Computed values

Calculations on Zr3Ir2Pd (Cmmm) with r²SCAN yield an avg. Bader charge (Zr) of 1.64 e, an avg. Bader charge (Ir) of -1.82 e and an avg. Bader charge (Pd) of -1.29 e.
Calculations on CsAlP$_{2}$S$_{7}$ (C2) with r2SCAN+rVV10 yield an avg. Bader charge (Cs) of 0.85 e, an avg. Bader charge (Al) of 2.37 e, an avg. Bader charge (P) of 1.60 e and an avg. Bader charge (S) of -0.92 e.
With r²SCAN, we obtain for Ho$_{3}$Os$_{4}$Si$_{13}$ (Pm-3n) an avg. Bader charge (Ho) of 1.70 e, an avg. Bader charge (Os) of -1.84 e and an avg. Bader charge (Si) of 0.17 e.
Calculations on LiCuCl$_{4}$ (P2$_{1}$/c) with r2SCAN+rVV10 yield an avg. Bader charge (Li) of 0.91 e, an avg. Bader charge (Cu) of 1.03 e and an avg. Bader charge (Cl) of -0.48 e.
With r²SCAN, we obtain for Mg$_{3}$Ir$_{2}$H$_{12}$ (Cm) an avg. Bader charge (Mg) of 1.72 e, an avg. Bader charge (Ir) of -0.33 e and an avg. Bader charge (H) of -0.37 e.
Calculations on InTiSe2 (P-6m2) with r²SCAN yield an avg. Bader charge (In) of 0.33 e, an avg. Bader charge (Ti) of 1.59 e and an avg. Bader charge (Se) of -0.96 e.
With r²SCAN, we obtain for La$_{2}$Ni$_{3}$IrSn$_{4}$ (P-4m2) an avg. Bader charge (La) of 1.55 e, an avg. Bader charge (Ni) of -0.56 e, an avg. Bader charge (Ir) of -1.30 e and an avg. Bader charge (Sn) of -0.03 e.
Calculations on Mg$_{6}$AgZn$_{2}$ (P-3m1) with r²SCAN yield an avg. Bader charge (Mg) of 1.18 e, an avg. Bader charge (Ag) of -1.95 e and an avg. Bader charge (Zn) of -2.57 e.
Calculations on KTlCu$_{2}$F$_{6}$ (I422) with r2SCAN+U yield an avg. Bader charge (K) of 0.90 e, an avg. Bader charge (Tl) of 0.89 e, an avg. Bader charge (Cu) of 1.43 e and an avg. Bader charge (F) of -0.77 e.
With r²SCAN, we obtain for Y$_{2}$Pt$_{2}$In (Cmmm) an avg. Bader charge (Y) of 1.73 e, an avg. Bader charge (Pt) of -1.48 e and an avg. Bader charge (In) of -0.52 e.
Calculations on ordered AlSeI$_{0.5}$Br$_{0.5}$ (Cm) with r2SCAN+rVV10 yield an avg. Bader charge (Al) of 2.24 e, an avg. Bader charge (Se) of -1.48 e, an avg. Bader charge (I) of -0.72 e and an avg. Bader charge (Br) of -0.79 e.
With r²SCAN, we obtain for SrSiTeO$_{6}$ (P-31c) an avg. Bader charge (Sr) of 1.72 e, an avg. Bader charge (Si) of 3.31 e, an avg. Bader charge (Te) of 3.43 e and an avg. Bader charge (O) of -1.41 e.
With r²SCAN, we obtain for Mg$_{2}$Pd$_{6}$B (P4/mmm) an avg. Bader charge (Mg) of 1.62 e, an avg. Bader charge (Pd) of -0.58 e and an avg. Bader charge (B) of 0.24 e.
Calculations on MgPt$_{2}$Cu (P4/mmm) with r²SCAN yield an avg. Bader charge (Mg) of 1.64 e, an avg. Bader charge (Pt) of -0.92 e and an avg. Bader charge (Cu) of 0.19 e.
Calculations on NiAu$_{4}$Zn$_{3}$ (P4/mmm) with r²SCAN yield an avg. Bader charge (Ni) of 0.31 e, an avg. Bader charge (Au) of -0.55 e and an avg. Bader charge (Zn) of 0.63 e.
Calculations on Hf$_{6}$NbSn$_{2}$ (P-62m) with r²SCAN yield an avg. Bader charge (Hf) of 0.95 e, an avg. Bader charge (Nb) of -1.98 e and an avg. Bader charge (Sn) of -1.85 e.